Computed values

Calculations on tetragonal ordered ZnTe0.8S0.2 (#119) with DFT-r2SCAN yield an ion-clamped dielectric constant (r²SCAN) of 7.45.
With DFT-r2SCAN, we obtain for monoclinic Al2 S4 Zn1 (#7) an ion-clamped dielectric constant (r²SCAN) of 4.76.
Calculations on orthorhombic La1 O9 P3 (#20) with DFT-r2SCAN yield an ion-clamped dielectric constant (r²SCAN) of 2.65.
Calculations on K2PtCl6-type K2SiH6 with DFT-r2SCAN yield an ion-clamped dielectric constant (r²SCAN) of 2.80.
With DFT-r2SCAN, we obtain for Cu3ScS3 (R-3) an ion-clamped dielectric constant (r²SCAN) of 10.55.
With DFT-r2SCAN, we obtain for orthorhombic Hg1 Sb1 Te3 Tl1 (#36) an ion-clamped dielectric constant (r²SCAN) of 19.25.
With DFT-r2SCAN, we obtain for tetragonal ordered CsI0.25Cl0.75 (#123) an ion-clamped dielectric constant (r²SCAN) of 2.91.
With DFT-r2SCAN, we obtain for monoclinic Cs1 H1 Ni1 Se2 (#11) an ion-clamped dielectric constant (r²SCAN) of 5.41.